DFT results

| formula | symmetry | method | remark | electron effective mass m* [m_0] |
|---|---|---|---|---|
| InGaS2 | #160 | PBE+D3(BJ) | - | 0.16 |
| LaScAlGaO6 | #146 | AM05 | doubtful | 3.32 |
| Mg2SnS3 | #71 | PBEsol | - | 0.39 |
| TiSiC2 | #186 | PBE | - | 0.70 |
| In3Ga2P3As2 | #8 | r²SCAN | - | 0.05 |
| InAl3As2Sb2 | Pm | LDA | - | 0.15 |
| Sn4TeS3Se4 | P3m1 | r2SCAN+D3(BJ) | - | 0.39 |
| InAlO3 | #155 | PBE | - | 0.25 |